Simulation summary

[r²SCAN] orthorhombic Au3RhZn7 (No. 63): electronic density of states at the Fermi level N(E_F) = 0.28 per eV per atom
[r²SCAN] tetragonal Ni2RuV (No. 123): electronic density of states at the Fermi level N(E_F) = 0.45 per eV per atom